DFT results

At the rev-vdW-DF2 level, the N-transfer step from adsorbed CH3N to the Ir(111) surface, CH3N* → CH3* + N* (remark: not checked against measurements) shows a reaction energy E_rxn, non-interacting separate adsorbates of 0.39 eV.
According to HSE06-D3(BJ)//r2SCAN+rVV10, the reaction O-H* + Hf(MeCp)2Me(OMe) → O-Hf(MeCp)2(OMe)* + CH4 (Hf(MeCp)2Me(OMe) = methoxo(methyl)bis(methylcyclopentadienyl)hafnium) at a full inhibitor layer of trimethoxy(propyl)silane (bound by Si(nPr)(OMe)3 + H* → SiC5H13O2* + CH4O; 2.8 per nm²), less one molecule per cell, on a-SiO2 with a surface OH coverage of 4.1 per nm² (1.45 nm² cell) (remark: not checked against measurements; one patch of a glass that a learned potential made; the separated products may be too high; the slab has a lower form) has an E(separated products) − E(separated reactants) of -1.61 eV.
According to r2SCAN+rVV10, the etch step F2(g) → F (on a further Si and a further Si) + F (on a further Si), with the surface's Si-Si and Si-Si parted (the first reaction of F2 near the Si-O back bond of (*O)(*Si)(*SiH)SiH; O inserted in one of its back bonds) on (2×1)-reconstructed Si(100) surface with each dimer atom capped by a single H (1.18 nm² cell) (remark: not checked against measurements) has an E(product) − E(separated reactants) of -5.45 eV.
According to optB88-vdW//rev-vdW-DF2, the Cl-transfer step from adsorbed AlCl3 to the Mo(111) surface, AlCl3* → AlCl2* + Cl* (remark: this method puts whole depositions too far uphill) has a reaction energy E_rxn, non-interacting separate adsorbates of -0.19 eV.
At the PBE0-D3(BJ) on r2SCAN+rVV10 geometries level, the reaction Ti-O + H2O → Ti-OH + H-O of one molecule with one Ti-O bond in TiO2 glass (at one 1.88 Å bond picked for a low transition state, with the attacked Ti bonded to 5 O, and the leaving O to 3 Ti at angles of 101° and 127° to the bond) (remark: the same calculation in r2SCAN+rVV10 missed its lab check on reaction energies; a learned potential made the glass; other bonds change too; the search is unsure in glasses with a metal; the attacked bond doesn't fully break) shows a reaction energy ΔE referenced to the isolated molecule and the bare glass, negative if favorable of -0.50 eV.
According to RPBE//rev-vdW-DF2, the surface reaction MoO(NH)Cl4(ads) → MoO(NH)Cl3(ads) + Cl(ads) on the Mo/N-terminated (001) plane of β-Mo2N (remark: this method puts whole depositions too far uphill) has a reaction energy E_rxn, non-interacting separate adsorbates of -2.95 eV.
At the RPBE//rev-vdW-DF2 level, the reaction SiIOC(CH3)(CHC(CH3)(O))* → acac* + SiI* on Ni/Si-terminated NiSi(111) (acac: acetylacetonate) (remark: not checked against measurements) shows a reaction energy E_rxn, non-interacting separate adsorbates of -0.80 eV.
According to optB88-vdW//rev-vdW-DF2, the elementary step SiBrI3* + * → SiBrI2* + I* on C54-TiSi2(111) with Si termination (remark: not checked against measurements) has a reaction energy E_rxn, non-interacting separate adsorbates of -1.19 eV.